DFT results

V8CrAu2Al (space group Pmmm) | PBE | enthalpy of formation: -0.1 eV per atom
SrHfTe6, sheet | PET-OMAD-S (machine-learned potential) | enthalpy of formation: -0.7 eV per atom
potassium hexabromoselenate (K2SeBr6) (space group #225) | PBE (remark: doubtful: it includes the strain energy of another functional's geometry) | enthalpy of formation: -1.0 eV per atom
cobalt nickel germanide (CoNi3Ge4) (space group #146) | PBEsol | enthalpy of formation: -0.2 eV per atom
Ru-Ir compound RuIr (space group #65) | revPBE (remark: doubtful: it includes the strain energy of another functional's geometry) | enthalpy of formation: 0.4 eV per atom
cadmium tin zinc oxide (CdSnZnO3) (space group #25) | r2SCAN | enthalpy of formation: -1.2 eV per atom
strontium calcium tin oxide (SrCaSn2O6) (space group #121) | PBE | enthalpy of formation: -2.2 eV per atom
In4AlP3Sb2 (space group #8) | PBE | enthalpy of formation: -0.2 eV per atom
Zr-Fe-Al compound Zr6Fe7Al16 (space group #225) | PBE | enthalpy of formation: -0.5 eV per atom
Na2CrFeF6 (space group C2/m) | PBEsol (remark: doubtful: it includes the strain energy of another functional's geometry) | enthalpy of formation: -2.3 eV per atom
niobium tantalum silicide (NbTaSi) (space group #46) | PBE (remark: doubtful: it includes the strain energy of another functional's geometry) | enthalpy of formation: -0.6 eV per atom
HfSnO4 (space group Cm) | PW91 (remark: doubtful: it includes the strain energy of another functional's geometry) | enthalpy of formation: -2.5 eV per atom
zirconium tin telluride (ZrSnTe4) (space group #156) | r2SCAN (remark: doubtful: it includes the strain energy of another functional's geometry) | enthalpy of formation: -0.6 eV per atom
iron nickel phosphide (Fe3NiP4) (space group #6) | LDA | enthalpy of formation: -0.7 eV per atom
Co-Al compound Co2Al (space group #164) | PBEsol | enthalpy of formation: -0.3 eV per atom
tungsten trisulphide (WS3) (space group #221) | MACE-MPA-0 (machine-learned potential) (remark: doubtful: it includes the strain energy of another functional's geometry) | enthalpy of formation: 0.0 eV per atom
In3NSb2 (space group #156) | PBE (remark: doubtful: it includes the strain energy of another functional's geometry) | enthalpy of formation: 0.3 eV per atom
B2NP (space group #156) | PET-OMat-S (machine-learned potential) | enthalpy of formation: -0.3 eV per atom
PbSnPBi (space group #160) | PET-MAD-S 1.6+D3(BJ) (machine-learned potential) | enthalpy of formation: 0.1 eV per atom
indium gallium aluminum phosphide (InGaAlP3) (space group #156) | AM05 | enthalpy of formation: -0.4 eV per atom
ZrTaSiGe (space group Pmm2) | PBE | enthalpy of formation: -0.3 eV per atom
stannic oxide (SnO2), free-standing 2D crystal | MACE-MPA-0 (machine-learned potential) | enthalpy of formation: -1.7 eV per atom
Ti7C2N5 (space group #12), C2/m atomic arrangement with 48% mixed pairs | SevenNet-0 (machine-learned potential) | enthalpy of formation: -1.6 eV per atom
Li-Pd-Sn compound LiPd2Sn (space group #225) | SevenNet-l3i5 (machine-learned potential) | enthalpy of formation: -0.7 eV per atom
nickel copper antimonide (Ni3Cu3Sb2) (space group #115) | MACE-MPA-0 (machine-learned potential) | enthalpy of formation: 0.0 eV per atom
NiAs-type titanium arsenide (space group #194) | PBE | enthalpy of formation: -0.9 eV per atom
In-Ga compound In7Ga (space group #65) | PBEsol (remark: doubtful: it includes the strain energy of another functional's geometry) | enthalpy of formation: 0.0 eV per atom
Sc3AlN4 (space group Pmmm) | PBEsol | enthalpy of formation: -1.8 eV per atom
ilmenite-type MnGeO3 (space group R-3) | PBE | enthalpy of formation: -1.6 eV per atom
Sn2GeSi (space group #160) | revTPSS (remark: doubtful: it includes the strain energy of another functional's geometry) | enthalpy of formation: 0.1 eV per atom
VPO3 (space group R3m) | AM05 (remark: not the ground state) | enthalpy of formation: -1.7 eV per atom
InGaSeTe (space group P-6m2) | optB86b-vdW (remark: doubtful: it includes the strain energy of another functional's geometry) | enthalpy of formation: -0.4 eV per atom